First-principles data

Formula; Case; Method; Remark; Result
polar orthorhombic (Pca21) Hf₀.₅Zr₀.₅O₂ with Sr on 3.12% of the cation sites and compensating vacancies on 1.56% of the O sites; Zr₁₆Hf₁₅SrO₆₃ SQS (one configuration), (001) film strained biaxially by 0%, collective polarization reversal, anions crossing the cation planes, Pbcm-mediated; r2SCAN+rVV10; -; "volume per cation site (at the transition state) 33.04 Å³; theoretical band gap (at the transition state) 3.9 eV"
polar orthorhombic (Pca21) Hf₀.₅Zr₀.₅O₂ with Sc on 12.5% of the cation sites and compensating vacancies on 3.12% of the O sites; Hf₁₄Zr₁₄Sc₄O₆₂ SQS (one configuration), (001) film strained biaxially by 0%, collective polarization reversal, anions crossing the cation planes, Pbcm-mediated; r2SCAN+rVV10; -; "volume per cation site (at the transition state) 32.97 Å³; theoretical band gap (at the transition state) 3.6 eV"
ZrO₂ (polar orthorhombic, No. 29) doped with Al and Ta on 6.25% and 6.25% of the cation sites respectively; (001) film, 0% biaxial strain, one Zr₂₈Al₂Ta₂O₆₄ SQS, lowest-barrier unconstrained switching path found, 32 f.u.; r2SCAN+rVV10; -; "volume per cation site (at the transition state) 33.55 Å³; theoretical band gap (at the transition state) 4.3 eV"
polar orthorhombic (Pca21) Hf₀.₂₅Zr₀.₇₅O₂ with Y on 6.25% of the cation sites and compensating vacancies on 1.56% of the O sites; 0 GPa, one Zr₂₃Hf₇Y₂O₆₃ quasirandom supercell, lowest of the unconstrained ferroelectric switching paths found, 32 formula units; r2SCAN+rVV10; -; "volume per cation site (at the transition state) 34.04 Å³; theoretical band gap (at the transition state) 4.2 eV"
polar orthorhombic (Pca21) HfO₂ with Er on 6.25% of the cation sites and compensating vacancies on 1.56% of the O sites; (111)-oriented film at +2% epitaxial strain, biaxial, one Hf₃₀Er₂O₆₃ special quasirandom structure, uniform switching through the t-phase; r2SCAN+rVV10; "the tetragonal structure is distorted; 4f levels left out"; "volume per cation site (at the transition state) 33.95 Å³; theoretical band gap (at the transition state) 4.3 eV"
polar orthorhombic Hf₀.₅Zr₀.₅O₂ (space group Pca2₁); Hf₁₆Zr₁₆O₆₄ SQS (one configuration), (011) film strained biaxially by +2%, collective polarization reversal, anions crossing the cation planes, Pbcm-mediated; r2SCAN+rVV10; -; "volume per cation site (at the transition state) 33.27 Å³; theoretical band gap (at the transition state) 4.6 eV"
tetragonal P42/nmc ZrO₂ with Eu substituting 6.25% of the cation sites and charge-compensating vacancies on 1.56% of the O sites; zero pressure, one Zr₃₀Eu₂O₆₃ SQS; r2SCAN+rVV10; -; volume per cation site 33.85 Å³
wurtzite AlN with Ca on 16.7% of the cation sites and Hf on 16.7% of the cation sites; (0001) film at -2% biaxial strain, one quasi-random Al32Ca8Hf8N48 cell, lowest unconstrained path found for polarization reversal in 48 formula units; r2SCAN+rVV10; -; "volume per cation site (at the transition state) 23.87 Å³; c/a ratio (at the transition state) 1.633; theoretical band gap (at the transition state) 2.3 eV"
wurtzite ZnO with Li on 16.7% of the cation sites and In on 16.7% of the cation sites; stress-free, one quasi-random Zn32Li8In8O48 cell, uniform polarization reversal through the layered hexagonal structure; r2SCAN+rVV10; -; "volume per cation site (at the transition state) 23.21 Å³; c/a ratio (at the transition state) 1.290; theoretical band gap (at the transition state) 0.6 eV"
Zn-Hf co-doped wurtzite AlN with 16.7% Zn and 16.7% Hf on the cation sites; (0001) film, -3% biaxial strain, one Al₃₂Zn₈Hf₈N₄₈ SQS, lowest-barrier unconstrained switching path found, 48 f.u.; r2SCAN+rVV10; -; "volume per cation site (at the transition state) 22.31 Å³; c/a ratio (at the transition state) 1.701; theoretical band gap (at the transition state) 2.5 eV"
ZrO₂ (polar orthorhombic, No. 29) doped with Si and Sn on 3.12% and 3.12% of the cation sites respectively; 0 GPa, one Zr₃₀SiSnO₆₄ quasirandom supercell, spatially uniform +P to −P switching, tetragonal pathway; r2SCAN+rVV10; -; "volume per cation site (at the transition state) 33.95 Å³; theoretical band gap (at the transition state) 4.2 eV"
tetragonal P42/nmc Hf₀.₂₅Zr₀.₇₅O₂ with La substituting 12.5% of the cation sites and charge-compensating vacancies on 3.12% of the O sites; zero pressure, one Zr₂₁Hf₇La₄O₆₂ SQS; r2SCAN+rVV10; the tetragonal cell is distorted, and is tetragonal only on average; volume per cation site 34.66 Å³